C3H4N4 [P21/c] by r²SCAN+rVV10 -> shortest H–N bond length 1.02 Å, shortest C–H bond length 1.08 Å, shortest C–N bond length 1.32 Å, dNN(N–N) 1.32 Å
IrCuGa [P-6m2] by r²SCAN -> shortest Cu–Ga bond length 2.35 Å, shortest Ir–Cu bond length 2.73 Å
LaRu [P63/mmc] by r²SCAN -> dNN(Ru–Ru) 2.42 Å, shortest La–Ru bond length 3.09 Å
PbIn2S4 [Pnma] by r²SCAN -> shortest In–S bond length 2.56 Å, shortest Pb–S bond length 2.96 Å
Sr3PdGe3 [C2/m] by r²SCAN -> dNN(Ge–Ge) 2.42 Å, shortest Pd–Ge bond length 2.61 Å, shortest Sr–Ge bond length 3.15 Å
CsPtNpS3 [Cmcm] by r²SCAN+rVV10 -> shortest Pt–S bond length 2.36 Å, shortest Np–S bond length 2.71 Å, shortest Cs–S bond length 3.48 Å
Y2RuIrGa [Imm2] by r²SCAN -> shortest Ru–Ga bond length 2.54 Å, shortest Ir–Ga bond length 2.59 Å, shortest Y–Ru bond length 2.95 Å
Y3Rh9Sn3Ge2 [P-62m] by r²SCAN -> shortest Rh–Ge bond length 2.45 Å, shortest Rh–Sn bond length 2.72 Å, shortest Y–Rh bond length 2.89 Å